Calculations on monoclinic Ge6SeS5 in Cm, No. 8 with LDA (remark: doubtful: it includes the strain energy of another functional's geometry) yield a ΔE_mix vs. R-3m GeSe and R-3m GeS of 0.865 meV/atom.